Calculated properties

Ti2Os3RuSi2 in Pn-3m | optB86b-vdW (remark: doubtful: it includes the strain energy of another functional's geometry) | TiRu₂Si–TiOs₂Si mixing energy (Fm-3m endmembers as reference) 0.639 meV atom⁻¹
cubic RuOsTiSi in #216 | MS-PBEl | TiRu₂Si–TiOs₂Si mixing energy (Fm-3m endmembers as reference) -6.413 meV atom⁻¹